Calculated properties

- cleavage of the Si-C bond in SiF3-CF3 by aqueous F⁻, a cluster model for as-deposited and plasma-treated low-k dielectrics, 3 additional explicit water molecules, 1 M etchant, associative mechanism: ωB97M-V/C-PCM//B3LYP-D4 (remark: this method missed its lab check; the change with temperature is unreliable) base-10 logarithm of the per-bond Eyring rate in s⁻¹ at 80 °C and an etchant concentration of 1 mol L⁻¹ -4.0
- diamond cubic silicon, Pt_Si-O_i, total magnetization (μB): 0 for q = 0, 1 for q = -1: DFT (r2SCAN) (remark: such values missed their lab check) E_rel (q = 0, from the q = -1 geometry) 0.10 eV, Huang–Rhys factor on the q = 0 potential energy surface, starting from the q = -1 structure 4.9, effective vibrational quantum ħΩ at charge 0 along the generalized coordinate Q between charge states 0 and -1 20 meV, E_rel (q = -1, from the q = 0 geometry) 0.09 eV, Huang–Rhys factor on the q = -1 potential energy surface, starting from the q = 0 structure 4.9, effective vibrational quantum ħΩ at charge -1 along the generalized coordinate Q between charge states 0 and -1 19 meV